Calculated properties

| Crystal | Case | Functional | Computed bandgap energy [eV] |
|---|---|---|---|
| MgAl2O4 spinel | ε_biax = -1.5% in the (001) plane | HSE06@PBE | 7.19 |